r²SCAN-L run on orthorhombic Cd5S3Se2 (space group Immm), neutral Se vacancy, periodic cell with 30 atoms finished: calculated largest energy gap near the Fermi level = 0.332 eV, calculated energy gap between occupied and unoccupied states = 0.000 eV
HSE06 run on orthorhombic Y3TaO7 (space group Cmcm), Hf incorporated on the Y sublattice (8-fold site), 1-in-12 replacement finished: calculated largest energy gap near the Fermi level = 3.293 eV, calculated energy gap between occupied and unoccupied states = 1.547 eV, net μ_spin per cell = 1 μ_B, largest atomic spin magnetic moment = 0.387 μ_B
HSE06 run on monoclinic Ga3Al4N7 (space group C2/m), neutral Al vacancy (site 1 of 2), periodic cell with 42 atoms finished: calculated largest energy gap near the Fermi level = 2.954 eV, calculated energy gap between occupied and unoccupied states = 0.000 eV, net μ_spin per cell = 3 μ_B, largest atomic spin magnetic moment = 0.294 μ_B
HSE06 run on Li2PtH6 (space group Fm-3m) finished: calculated largest energy gap near the Fermi level = 3.885 eV, calculated energy gap between occupied and unoccupied states = 3.885 eV